DFT results

Within DFT-LDA, monoclinic InGa2PAs2 in Cm is found to have an effective mass of electrons of 0.03 m_0. orthorhombic Ta2HfAl9 in Fmmm was studied in optB88-vdW, where its average volume per atom equals 16.4 Å3/atom. Within DFT-LDA, trigonal ZrSn2S2Se4 in P3m1 is found to have an average volume per atom of 23.3 Å3/atom. Within PBEsol+D3, rhombohedral CNH6F in R3m (remark: without LO-TO splitting) is found to have a highest Γ-point phonon frequency of 3031 cm-1. cubic MgLaCu2 in Fm-3m was studied in PET-OMAD-S (machine-learned potential) (remark: without LO-TO splitting), where its highest Γ-point phonon frequency equals 191 cm-1. BaSiCl6 in Fm-3m was studied in MS-PBEl, where its average volume per atom equals 37.4 Å3/atom. hexagonal close-packed Ir was studied in HSE, where its average DOS within approximately ±0.2 eV of the Fermi level equals 0.919 states/eV per atom and its average Fermi velocity equals 6.764 10⁵ m/s. Within r²SCAN, hexagonal Ta2RuAl3 in P63/mmc is found to have a ρ_calc of 9.868 g/cm³, an average nearest-neighbor distance of 2.646 Å, a unit-cell edge length a of 5.118 Å, a lattice parameter c of 8.071 Å and a mean distance between the tantalum site and the 16 closest atoms of 2.998 Å. Within HSE06@PBE, tetragonal ordered Mg0.5Zn0.5O in P-4m2 is found to have a computed bandgap of 3.74 eV. In the lab, Mg0.5Zn0.5O (alloy) shows a band gap of 4.5 eV (film). trigonal ZrPt2S2Se4 in P3m1 was studied in r²SCAN+D3(BJ) (remark: without LO-TO splitting), where its highest Γ-point phonon frequency equals 325 cm-1. Within GGA-PBEsol, tetragonal NdRuAsO in P4/nmm is found to have a magnetization M of 0.76 μ_B/atom. SrPb2Se3 in P-3m1 was studied in GGA-PBEsol (remark: doubtful), where its average high-frequency dielectric constant equals 11.13, its directionally averaged lattice thermal conductivity κ_L at 300 K equals 1.292 W/(m K), its κ_ph(300 K) perpendicular to the c axis equals 1.277 W/(m K), its κ_L along the c axis at 300 K equals 1.322 W/(m K), its lattice thermal conductivity (κ_xx + κ_yy + κ_zz)/3 at 300 K with one isotope per element equals 1.296 W/(m K) and its directionally averaged long-wavelength refractive index equals 3.336. trigonal GeSi5C5Sn in P3m1 (+1.6% equibiaxial strain in (0001)) was studied in GFN1-xTB (tight binding), where its minimum optical phonon frequency ω_min at the Γ point (imaginary modes negative) equals 68.24 cm-1. Within GGA-PBEsol, V2MoIr in P4/mmm is found to have an average DOS within approximately ±0.2 eV of the Fermi level of 1.073 states/eV per atom, an average Fermi velocity of 3.176 10⁵ m/s, a G_Hill of 100.6 GPa, an E_VRH of 268.7 GPa, an elastic stiffness constant C11 of 414.2 GPa and an elastic stiffness constant C12 of 192.5 GPa. orthorhombic ordered Mg0.75Zn0.25Se in Amm2 (-1% equibiaxial strain in (010)) was studied in r²SCAN, where its minimum optical phonon frequency ω_min at the Γ point (imaginary modes negative) equals 22.37 cm-1, its average high-frequency dielectric constant equals 4.502 and its directionally averaged long-wavelength refractive index equals 2.122. Within r²SCAN+D3(BJ), trigonal RaMgPH in P3m1 (+0.5% equibiaxial strain in (0001)) is found to have a strain energy of 0.398 meV per atom and a ⟨σ_∥⟩ (tension positive) of 0.569 GPa. NbVO5 in Pmn21 (+1.6% biaxial strain in the (001) plane) was studied in HSE, where its computed bandgap equals 3.32 eV. Within HSE, cubic SrInF6 in Fm-3m is found to have a minimum optical phonon frequency ω_min at the Γ point (imaginary modes negative) of 32.93 cm-1. cubic TaNi5 in F-43m (under uniaxial strain of +2.4% in the [111] direction) was studied in HSE, where its average volume per atom equals 11.6 Å3/atom. Within PET-MAD-S 1.6 (machine-learned potential), TaRh2Al in P4/mmm is found to have an average volume per atom of 14.5 Å3/atom. tetragonal ZrCdIn2 in P4/mmm was studied in r²SCAN (remark: doubtful), where its average Fermi velocity equals 7.519 10⁵ m/s. Ga3Al2AsSb4 in Imm2 (-1.5% uniaxial strain along [010]) was studied in PET-OMat-S (machine-learned potential), where its strain energy equals 1.586 meV per atom and its axial stress under uniaxial loading (tensile positive) equals -1.190 GPa. Within HSE, rhombohedral TiMoC in R-3m is found to have an average DOS within approximately ±0.2 eV of the Fermi level of 0.593 states/eV per atom. Within MACE-MPA-0 (machine-learned potential), orthorhombic ScAl4P3Se3 in Pmm2 is found to have a G_Hill of 22.05 GPa, an E_VRH of 57.77 GPa, a VRH Poisson's ratio of 0.310, an aggregate compressional wave velocity V_P of 5.144 km/s, a transverse sound velocity v_t of the polycrystalline aggregate of 2.698 km/s and a θ_D from elastic constants of 311.2 K. Within r²SCAN, triclinic ordered CaZn0.75Hg0.25As in P1 is found to have a computed bandgap of 0.68 eV. SrTiPt in P4/nmm was studied in WC, where its average volume per atom equals 24.1 Å3/atom. trigonal CaMg2P2 in P-3m1 was studied in GGA-PBEsol, where its elastic stiffness constant C13 equals 30.51 GPa, its elastic stiffness constant C33 equals 99.11 GPa, its elastic stiffness constant C44 equals 48.76 GPa, its VRH Poisson's ratio equals 0.209, its aggregate compressional wave velocity V_P equals 7.072 km/s and its transverse sound velocity v_t of the polycrystalline aggregate equals 4.290 km/s. Within mBJ, orthorhombic CsMgCuSe2 in Cmme is found to have a computed bandgap of 2.55 eV. Within SevenNet-0 (machine-learned potential), hexagonal Mg2CoSn in P63/mmc (under uniaxial strain of +2% in the [11-20] direction, other dimensions fixed) is found to have a strain energy of 2.644 meV per atom and an axial stress under uniaxial loading (tensile positive) of 2.267 GPa. tetragonal CaAg5In in I-4m2 was studied in r²SCAN, where its resistivity ρ at 300 K equals 16.3 micro-ohm cm. monoclinic Na4AuIBrCl in P2/m was studied in r²SCAN+D4, where its effective mass of electrons equals 0.34 m_0. Within PET-MAD-S 1.6 (machine-learned potential), AlAs (under +3% shear between [001] and [110]) is found to have a strain energy of 3.326 meV per atom and a τ of 1.564 GPa.